Computed values

## Pb2HF10P (P-1, No. 2), electrons as charge carriers
r2SCAN+SOC results
highest power factor over relaxation time (300 K): 11 ×10¹⁰ W/(m K² s)
highest power factor over relaxation time (600 K): 17 ×10¹⁰ W/(m K² s)
highest power factor over relaxation time (900 K): 19 ×10¹⁰ W/(m K² s)

## MgCa2Sb2 (Cmc2_1, No. 36), hole carriers
r2SCAN+SOC results
remark: The undoped crystal's own electrons and holes change the coefficient by 10 μV/K or more up to 10¹⁸ per cm³ at 900 K, and the second set's often at heavier doping and lower temperature too. Those values hang on the gap, and on giving electrons and holes the same relaxation time. r2SCAN usually makes a gap too narrow. HSE06 gives these bands a gap of 0.85 eV
highest power factor over relaxation time (with a coefficient of at least 100 microvolt per K, 300 K): 2.5 ×10¹⁰ W/(m K² s)
highest power factor over relaxation time (with a coefficient of at least 100 microvolt per K, 600 K): 9.0 ×10¹⁰ W/(m K² s)

## rock-salt terbium phosphide, hole carriers
r2SCAN+SOC results
remark: The undoped crystal's own electrons and holes change the coefficient by 10 μV/K or more up to 10²⁰ per cm³ at 300 K, up to 10²¹ at 600 K and up to 10²¹ at 900 K, and the second set's often at heavier doping and lower temperature too. Those values, of which some even have their sign reversed, hang on the overlap, and on giving electrons and holes the same relaxation time. r2SCAN can close a real gap. In the DFT code and without spin-orbit coupling, HSE06 gives these bands no gap
highest power factor over relaxation time (300 K): 1.0 ×10¹⁰ W/(m K² s)
highest power factor over relaxation time (600 K): 4.3 ×10¹⁰ W/(m K² s)
highest power factor over relaxation time (900 K): 9.6 ×10¹⁰ W/(m K² s)

## PtBaSi (P2_13, No. 198), hole carriers
r2SCAN+SOC results
remark: The undoped crystal's own electrons and holes change the coefficient by 10 μV/K or more up to 10²¹ per cm³ at 300 K, up to 10²¹ at 600 K and up to 10²¹ at 900 K, and the second set's often at heavier doping and lower temperature too. Those values hang on the overlap, and on giving electrons and holes the same relaxation time. HSE06 gives these bands no gap
highest power factor over relaxation time (300 K): 0.23 ×10¹⁰ W/(m K² s)
highest power factor over relaxation time (600 K): 1.5 ×10¹⁰ W/(m K² s)
highest power factor over relaxation time (900 K): 3.8 ×10¹⁰ W/(m K² s)